Computed values

Crystal	System	Theory	Remark	Result
chlorine-passivated Si(100)-2×1 surface with one chlorine atom on each dimer atom	etch step (*Si)2SiCl2 + HF(g) → (*Si)SiCl2F + *SiH (HF breaking the Si-Si back bond; once the site has reacted with 1 Cl2), 1.18 nm² cell	rev-vdW-DF2//r2SCAN+rVV10	r2SCAN+rVV10 missed its lab check on barriers; includes the strain of a crowded layer	E_act (adsorbed reactants → TS) 1.13 eV; E(TS) − E(separated reactants) 0.98 eV; reverse barrier 2.56 eV; effective activation energy E_a,eff (greatest rise from any state to any later state) 1.13 eV
hydroxylated α-Al2O3(0001) with 15.3 bridging OH/nm²	reaction O-H* + SiMe3(NEt2) → O-SiMe3* + HNEt2 (first ligand exchange), 1.37 nm² cell	ωB97M-V//r2SCAN+rVV10	r2SCAN+rVV10 missed its lab check on barriers	barrier height referenced to the adsorbed state 2.19 eV; apparent activation energy (TS relative to the separated reactants) 1.31 eV; reverse reaction barrier relative to the adsorbed product state 2.41 eV; overall barrier height, largest energy difference between any state and a later, higher one, counting desorption 2.19 eV
Cu(100) at a terrace loading of 1.0 Cl/nm²	etch step *CuCl + *Cl → CuCl2(g) (the Cu is an adatom, and takes Cl from the terrace), 1.01 nm² cell	r2SCAN+rVV10	not checked against measurements; a higher saddle may lie on the way	kinetic barrier 0.18 eV; activation energy of the reverse reaction, measured from the adsorbed products 0.13 eV
α-cristobalite SiO2(101) with 4.9 single silanols per nm²	etch step (*O)2GeF2 + H2O(g) → (*O)GeF2(OH) + *OH (H2O breaking the Ge-O back bond; once the site has reacted with 1 HF; Ge in place of the reacting Si atom), 1.63 nm² cell	HSE06-D3(BJ)//r2SCAN+rVV10 with a ωB97M-V cluster correction	r2SCAN+rVV10 missed its lab check on barriers	E_act (adsorbed reactants → TS) 0.75 eV; E(TS) − E(separated reactants) 0.28 eV; reverse barrier 0.31 eV; effective activation energy E_a,eff (greatest rise from any state to any later state) 0.75 eV
Si0.5Ge0.5(100)-(2×1) with one H per dimer atom	etch step (*Si)GeF3 + HF(g) → *SiH + GeF4(g) (HF breaking the last Ge-Si back bond; once the site has reacted with 2 HF), at a site where one Ge atom starts bonded to F at 1.72, F at 1.74, F at 1.74, Si at 2.39 Å, 1.22 nm² cell	ωB97M-V//r2SCAN+rVV10 with a CCSD(T) cluster correction	r2SCAN+rVV10 missed its lab check on barriers; a lower path may exist; one random arrangement of the alloy	E(TS) − E(adsorbed state) 2.42 eV; energy of the transition state relative to the isolated reactants 2.07 eV; activation energy of the reverse reaction, measured from the adsorbed products 2.21 eV
bare Mo(110)	reaction HexSH → C6H13* + S* + H* (in which further bonds part too; HexSH = hexanethiol), 1.12 nm² cell	rev-vdW-DF2//r2SCAN+rVV10	r2SCAN+rVV10 missed its lab check on barriers; crowded by its periodic images	surface reaction barrier starting from the adsorbed state 0.74 eV; apparent barrier (transition state vs. separated reactants) -1.29 eV
TiN(111), with a full layer of NH in the places of the next N	reaction N-H* + Hf(NMe2)4 → N-Hf(NMe2)3* + HNMe2 (Hf(NMe2)4 = tetrakis(dimethylamido)hafnium), 0.93 nm² cell	RPBE//r2SCAN+rVV10	r2SCAN+rVV10 missed its lab check on barriers; crowded by its periodic images	surface reaction barrier starting from the adsorbed state 1.83 eV; apparent barrier (transition state vs. separated reactants) 2.65 eV
bare W(110)	reaction Hf(OtBu)4 → C16H35HfO4* + H* (by C-H scission; Hf(OtBu)4 = tetrakis(tert-butoxo)hafnium) at a full inhibitor layer of bis(dimethylamino)dimethylsilane (bound by SiMe2(NMe2)2 → SiC4H12N* + C2H6N*; 1.3 per nm²), less one molecule per cell,, 1.48 nm² cell	r2SCAN+rVV10	not checked against measurements; crowded by its periodic images	surface reaction barrier starting from the adsorbed state 0.58 eV
β-Si3N4(0001) with 6.0 F and 6.0 NH per nm²	ligand transfer F* + Sn(acac)2 → acac* + SnF(acac), which hands acac to a top Si atom (originally bonded to 3 N and 1 F), 1.50 nm² cell	HSE06-D3(BJ)//r2SCAN+rVV10	r2SCAN+rVV10 missed its lab check on barriers; a lower path may exist	E(TS) − E(adsorbed state) 2.10 eV; energy of the transition state relative to the isolated reactants 1.29 eV; activation energy of the reverse reaction, measured from the adsorbed products 1.69 eV; maximum energy climb along the path through desorption, from any state to a later one 2.10 eV
fluorinated (-111) surface of monoclinic HfO2 with 18.3 F atoms per nm²	ligand transfer F* + SiCl4 → Cl* + SiFCl3, which hands Cl to a top Hf atom (originally bonded to 5 F and 3 O; already with 1 Cl in place of as many F), 1.31 nm² cell	rev-vdW-DF2//r2SCAN+rVV10	r2SCAN+rVV10 missed its lab check on barriers; a higher saddle may lie on the way; the starting surface has a lower form; the surface is metastable, as it has a lower form	E(TS) − E(adsorbed state) 1.34 eV; energy of the transition state relative to the isolated reactants 0.99 eV; activation energy of the reverse reaction, measured from the adsorbed products 0.47 eV; maximum energy climb along the path through desorption, from any state to a later one 1.52 eV
Ir(111) clean surface	reaction ZnEt2 → ZnEt* + Et* (dissociative adsorption), 1.02 nm² cell	r2SCAN+rVV10	this method missed its lab check on barriers; no saddle was found	forward barrier from the beginning of the reaction path 0.00 eV
Ru(0001) clean surface	reaction Ta(NMe2)5 → Ta(NMe2)4* + NMe2* (dissociative adsorption), 1.01 nm² cell	r2SCAN+rVV10	this method missed its lab check on barriers; crowded by its periodic images	barrier height referenced to the adsorbed state 0.42 eV; apparent activation energy (TS relative to the separated reactants) -1.96 eV; ΔE‡_overall, largest rise from any state to a subsequent one 0.42 eV
otherwise clean GaAs(110) surface	reaction AsH3(g) + CH3* → AsH2* + CH4(g) (exchange with a surface group; the molecule's H atom bonds to the surface group's C atom, and the rest of the molecule stays on the surface) at a surface Ga atom, a neighbouring As bears H, 1.35 nm² cell	ωB97M-V//r2SCAN+rVV10	not checked against measurements; the barrier may be largely the molecule's release from another site	barrier height referenced to the adsorbed state 2.10 eV; apparent activation energy (TS relative to the separated reactants) 1.35 eV; reverse reaction barrier relative to the adsorbed product state 2.10 eV
otherwise clean Si(001)-2×1, with one Sn atom just under the site	reaction H* + H* → H2(g) (recombinative desorption) at the two atoms of one dimer (Si-H and Si-H), 2.36 nm² cell	r2SCAN+rVV10	this method missed its lab check on barriers	ΔE‡ 2.49 eV; reverse reaction barrier relative to the adsorbed product state 0.47 eV
hydroxylated β-Ga2O3 substrate, (010) face, OH site density 5.8 nm^-2 (terminal) and 5.8 nm^-2 (bridging)	reaction O-H* + GaMe3 → O-GaMe2* + CH4 (first ligand exchange), 1.37 nm² cell	ωB97M-V//r2SCAN+rVV10	r2SCAN+rVV10 missed its lab check on barriers	barrier height referenced to the adsorbed state 0.95 eV; apparent activation energy (TS relative to the separated reactants) -0.13 eV; reverse reaction barrier relative to the adsorbed product state 2.10 eV; overall barrier height, largest energy difference between any state and a later, higher one, counting desorption 0.95 eV
amorphous InGaZnO4 with 6.9 OH groups per square nanometer	reaction O-GaMe2* + H2O → O-GaMe(OH)* + CH4 (co-reactant's ligand exchange; following O-H* + GaMe3 → O-GaMe2* + CH4; the grafted Ga is bonded to two O of the surface), 1.16 nm² cell	HSE06-D3(BJ)//r2SCAN+rVV10	r2SCAN+rVV10 missed its lab check on barriers; a lower path may exist; one patch of a glass that a learned potential made; other bonds change too; the barrier may be largely the molecule's release from another site	barrier height referenced to the adsorbed state 1.48 eV; apparent activation energy (TS relative to the separated reactants) 0.57 eV; reverse reaction barrier relative to the adsorbed product state 1.53 eV